Within harmonic transition-state theory on r²SCAN+rVV10//rev-vdW-DF2, the reaction PF2O* → PF2* + O* on Rh(111) (remark: the same calculation in rev-vdW-DF2 missed its lab check on barriers; the slab's lower magnetic state isn't used) is found to have a log10 k$_{fwd}$ (s⁻¹) at 200 °C of -3.2, a log10 k$_{fwd}$ (s⁻¹) at 300 °C of -0.4, a log10 k$_{fwd}$ (s⁻¹) at 400 °C of 1.5 and a log10 of the reverse rate constant in s⁻¹ at 300 °C, per site at unit coverages of 2.0.

Within harmonic transition-state theory on RPBE//rev-vdW-DF2, the step from cyclo[C(CHCH)CHCHCHCHCH]* and O* (initial state) to cyclo[C(CHC)CHCHCHCHCH]* and OH* (final state) on the Ru(0001) facet is found to have a log10 of the forward rate constant in s⁻¹ at 200 °C, per site at unit coverages of -1.4, a log10 of the forward rate constant in s⁻¹ at 300 °C, per site at unit coverages of 1.2, a log10 of the forward rate constant in s⁻¹ at 400 °C, per site at unit coverages of 3.0 and a log10 of the reverse rate constant in s⁻¹ at 300 °C, per site at unit coverages of 4.6.

Within harmonic transition-state theory on r²SCAN+rVV10//rev-vdW-DF2, the elementary step CH$_3$CH$_2$C(O)CHCHCHCH* + * → CH$_3$CH$_2$C(O)CCHCHCH* + H* on Co(0001) (remark: the same calculation in rev-vdW-DF2 missed its lab check on barriers) is found to have a log10 k$_{fwd}$ (s⁻¹) at 200 °C of 5.6, a log10 k$_{fwd}$ (s⁻¹) at 300 °C of 6.9, a log10 k$_{fwd}$ (s⁻¹) at 400 °C of 7.9 and a log10 of the reverse rate constant in s⁻¹ at 300 °C, per site at unit coverages of 4.4.

Within harmonic transition-state theory on optB88-vdW//rev-vdW-DF2, the MoCl$_4$* + B* → MoCl$_3$* + BCl* step on the (110) surface of Mo (remark: the same calculation in rev-vdW-DF2 missed its lab check on barriers; further bonds break past the saddle) is found to have a log10 of the forward rate constant in s⁻¹ at 200 °C, per site at unit coverages of 2.4, a log10 of the forward rate constant in s⁻¹ at 300 °C, per site at unit coverages of 4.3, a log10 of the forward rate constant in s⁻¹ at 400 °C, per site at unit coverages of 5.6 and a log10 of the reverse rate constant in s⁻¹ at 300 °C, per site at unit coverages of 11.5.

SiCl$_2$F* → SiCl$_2$* + F* on the Ni/Si-terminated NiSi(010) surface (lattice parameters b < a < c) was studied in harmonic transition-state theory on RPBE//rev-vdW-DF2, where its log10 k$_{fwd}$ (s⁻¹) at 200 °C equals 8.9, its log10 k$_{fwd}$ (s⁻¹) at 300 °C equals 9.5, its log10 k$_{fwd}$ (s⁻¹) at 400 °C equals 10.0 and its log10 of the reverse rate constant in s⁻¹ at 300 °C, per site at unit coverages equals 4.4.

the CH$_3$N(CH$_2$)NH$_2$* + O* → CH$_3$N(CH)NH$_2$* + OH* step on the (110) surface of W was studied in harmonic transition-state theory on rev-vdW-DF2 (remark: this method missed its lab check on barriers), where its log10 of the forward rate constant in s⁻¹ at 200 °C, per site at unit coverages equals 0.2, its log10 of the forward rate constant in s⁻¹ at 300 °C, per site at unit coverages equals 2.5, its log10 of the forward rate constant in s⁻¹ at 400 °C, per site at unit coverages equals 4.1 and its log10 of the reverse rate constant in s⁻¹ at 300 °C, per site at unit coverages equals 7.2.

Within harmonic transition-state theory on RPBE//rev-vdW-DF2, C$_2$H$_2$(ads) → 2 CH(ads) on NiAl(110) with Al/Ni termination is found to have a log10 k$_{fwd}$ (s⁻¹) at 200 °C of -2.6, a log10 k$_{fwd}$ (s⁻¹) at 300 °C of 0.2, a log10 k$_{fwd}$ (s⁻¹) at 400 °C of 2.1, a log10 of the reverse rate constant in s⁻¹ at 300 °C, per site at unit coverages of 4.3 and a log10 of the reactive sticking coefficient at 300 °C of -4.5.

Within harmonic transition-state theory on optB88-vdW//rev-vdW-DF2, P2* → 2 P* on the Si-terminated (10$\bar{1}$2) surface of TaSi$_2$ (remark: the same calculation in rev-vdW-DF2 missed its lab check on barriers; the surface itself rearranges) is found to have a log10 k$_{fwd}$ (s⁻¹) at 200 °C of 6.8, a log10 k$_{fwd}$ (s⁻¹) at 300 °C of 7.9 and a log10 k$_{fwd}$ (s⁻¹) at 400 °C of 8.6.